First-principles data

Task: estimate the r²SCAN result for ordered Cs0.5Rb0.5BaHfTaO6 (space group P-4m2, #115).
Answer: formation energy -3.24 eV per atom

Q: What does r2SCAN+rVV10 give for Er2BaSe4 (space group Pnma, #62) (remark: 4f moments left out)?
A: The total magnetic moment per atom is 0.00 Bohr magnetons per atom.

Task: estimate the r²SCAN result for Zr6Ge2Si9P (space group Cmcm).
Answer: ρ 5.27 g/cm^3, energy relative to competing phases 35 meV per atom, cohesion energy 5.54 eV per atom and density of states at the Fermi energy 0.18 per eV per atom

Q: What does r²SCAN give for Sr6Bi3O (space group Fmm2)?
A: The total magnetic moment per atom is 0.00 Bohr magnetons per atom.

Q: What does HSE06 give for orthorhombic barium difluoride?
A: The calculated VBM–CBM gap is 9.12 eV.
As measured, BaF2 (Fm-3m) has a band gap of 10.5 eV.

Task: estimate the PBEsol against the same mixture relaxed again result for FeSi-type osmium monosilicide (space group P213, #198) (compare: mixture).
Answer: ΔE vs. competing-phase mixture (PBEsol) 9 meV per atom

Task: estimate the r2SCAN+rVV10 result for CuZnTeI (space group R3m).
Answer: atomic volume 27.6 Å³/atom

Task: estimate the HSE06 result for Th2LaGeSi4 (space group Amm2, #38).
Answer: ρ 7.28 g/cm^3 and energy relative to competing phases 38 meV per atom